{"compound": "Pd4BiAs3", "space_group": "Imm2", "method": "DFT-r2SCAN", "crystal density [g/cm³]": 9.66, "decomposition energy (negative if stable) [meV per atom]": 35, "crystal binding energy relative to isolated atoms [eV per atom]": 3.72, "total density of states (TDOS) at E_F [per eV per atom]": 0.42}
{"compound": "Ba2YBiO6", "space_group": "R-3", "method": "DFT-r2SCAN", "crystal density [g/cm³]": 7.00, "decomposition energy (negative if stable) [meV per atom]": -92, "crystal binding energy relative to isolated atoms [eV per atom]": 5.43}
{"compound": "AlSb2S4Cl", "space_group": "#12", "method": "r2SCAN+rVV10", "crystal density [g/cm³]": 4.09, "decomposition energy (negative if stable) [meV per atom]": 37, "crystal binding energy relative to isolated atoms [eV per atom]": 3.61}
{"compound": "BaCaGe", "space_group": "P4/nmm", "method": "r2SCAN+rVV10", "crystal density [g/cm³]": 4.13, "decomposition energy (negative if stable) [meV per atom]": -35, "crystal binding energy relative to isolated atoms [eV per atom]": 3.57}
{"compound": "Re3Ga", "space_group": "#194", "method": "DFT-PBE", "crystal density [g/cm³]": 17.45, "decomposition energy (negative if stable) [meV per atom]": 86, "crystal binding energy relative to isolated atoms [eV per atom]": 6.49, "total density of states (TDOS) at E_F [per eV per atom]": 0.85}
{"compound": "Ir4GeP", "space_group": "#123", "method": "DFT-r2SCAN", "crystal density [g/cm³]": 16.11, "decomposition energy (negative if stable) [meV per atom]": 83, "crystal binding energy relative to isolated atoms [eV per atom]": 6.23, "total density of states (TDOS) at E_F [per eV per atom]": 0.58}
{"compound": "BaMg2P2", "space_group": "#139", "method": "DFT-r2SCAN", "crystal density [g/cm³]": 3.41, "decomposition energy (negative if stable) [meV per atom]": 31, "crystal binding energy relative to isolated atoms [eV per atom]": 3.55}
{"compound": "1T-PtS2", "method": "r2SCAN+rVV10", "crystal density [g/cm³]": 7.68, "decomposition energy (negative if stable) [meV per atom]": -99, "crystal binding energy relative to isolated atoms [eV per atom]": 4.54, "measured": "density = 7.7 g/cm³ (CdI2 type, single crystal, slightly Pt-deficient, hydrostatic weighing), cohesive energy = 4.25 eV per atom (heats of formation)"}
{"compound": "Ti3O4(OH)4", "space_group": "#5", "method": "DFT-r2SCAN", "crystal density [g/cm³]": 3.46, "decomposition energy (negative if stable) [meV per atom]": 63, "crystal binding energy relative to isolated atoms [eV per atom]": 5.43}
{"compound": "Cs2HgBr4", "space_group": "#62", "method": "r2SCAN+rVV10", "crystal density [g/cm³]": 4.76, "decomposition energy (negative if stable) [meV per atom]": 5, "crystal binding energy relative to isolated atoms [eV per atom]": 2.61}
{"compound": "LiCaCd", "space_group": "#63", "method": "DFT-r2SCAN", "crystal density [g/cm³]": 3.52, "decomposition energy (negative if stable) [meV per atom]": 1, "crystal binding energy relative to isolated atoms [eV per atom]": 1.83, "total density of states (TDOS) at E_F [per eV per atom]": 0.54}
{"compound": "BaOs2Sb2", "space_group": "I4/mmm", "method": "r2SCAN+rVV10", "crystal density [g/cm³]": 10.43, "decomposition energy (negative if stable) [meV per atom]": 418, "crystal binding energy relative to isolated atoms [eV per atom]": 5.13, "total density of states (TDOS) at E_F [per eV per atom]": 0.34}
{"compound": "SiBr2Cl4", "space_group": "#1", "system": "spin-restricted", "method": "r2SCAN+rVV10", "crystal density [g/cm³]": 2.59, "crystal binding energy relative to isolated atoms [eV per atom]": 2.90}
{"compound": "malayaite (CaSnSiO5)", "method": "DFT-r2SCAN", "crystal density [g/cm³]": 4.52, "decomposition energy (negative if stable) [meV per atom]": -3, "crystal binding energy relative to isolated atoms [eV per atom]": 5.78, "measured": "density = 4.3 g/cm³ (malayaite)"}
{"compound": "ThTaN3", "space_group": "#221", "method": "r2SCAN+rVV10", "crystal density [g/cm³]": 11.49, "decomposition energy (negative if stable) [meV per atom]": 227, "crystal binding energy relative to isolated atoms [eV per atom]": 7.37}
{"compound": "Pd2In3", "space_group": "#164", "method": "r2SCAN+rVV10", "crystal density [g/cm³]": 9.41, "decomposition energy (negative if stable) [meV per atom]": -36, "crystal binding energy relative to isolated atoms [eV per atom]": 3.92, "total density of states (TDOS) at E_F [per eV per atom]": 0.26}